{"formula": "N2 adsorbed on CO-precovered Mo(110) with 10.7 CO per nm²", "case": "1.12 nm² cell", "xc": "rev-vdW-DF2", "remark": "the layer rearranges into a higher form than its reference, and a lower one may exist", "shortest N–Mo bond length between adsorbate and surface [angstrom]": 2.08, "N–N bond length in the adsorbate [angstrom]": 1.29}